DFT results

N5 Nb2 Ta1 Zr2 (No. 160) / WC / ΔE$_f$ -1.7 eV atom⁻¹
Ga1 Li1 S1 Se1 (No. 156), -2% (0001) biaxial strain / PBE+D3(BJ) / volume per atom 20 A^3/atom
Al2 As1 P1 (No. 31), +1.6% (001) biaxial strain / PBEsol / static k value 11
Al8AsP3Sb4 (R3m), +3% uniaxial strain along [11-20], other dimensions held / PBEsol / mean distance to the closest neighbouring atom 2.477 angstrom / minimum first-shell distance around P 2.391 angstrom / maximum distance from P to its first-shell neighbors 2.526 angstrom